formula, symmetry, theory, remark, result
Ba3Sr5Ge16, "Pm, No. 6", DFT-PBEsol, -, m_h* (harmonic average over directions) 0.319 m₀
MgZn3Se4, P-4m2, AM05, -, m_h* (harmonic average over directions) 0.297 m₀
Ba3P2O2Se6, P-3m1, DFT-PBEsol, doubtful, m_h* (harmonic average over directions) 0.561 m₀
chalcopyrite CdSiSb2, -, DFT (LDA), -, m_h* (harmonic average over directions) 0.058 m₀
TiPdPb, "F-43m, No. 216", DFT (LDA), -, m_h* (harmonic average over directions) 0.837 m₀; modulus of rigidity (Hill average) 43.93 GPa; polycrystalline Young's modulus (Hill) 118.6 GPa; elastic tensor component C11 179.5 GPa; elastic tensor component C12 108.3 GPa
Rb2HfClBr5, I4mm, DFT-PBEsol, doubtful, m_h* (harmonic average over directions) 1.039 m₀
CaAl2SiGeO8, P3, SCAN+rVV10, doubtful, m_h* (harmonic average over directions) 5.387 m₀
Ba2SrSnSe3S, "Pm, No. 6", DFT-PBEsol, doubtful, m_h* (harmonic average over directions) 0.485 m₀
CsTlZrF6, "P312, No. 149", vdW-DF3-opt2, -, m_h* (harmonic average over directions) 5.084 m₀
LaGaTeSe, Pmc21, LMBJ, -, m_h* (harmonic average over directions) 0.303 m₀
Li2YRhO4, "P2/m, No. 10", DFT-PBEsol, doubtful, m_h* (harmonic average over directions) 2.543 m₀
NaGaIn2I6, "R-3, No. 148", mBEEF, -, m_h* (harmonic average over directions) 2.266 m₀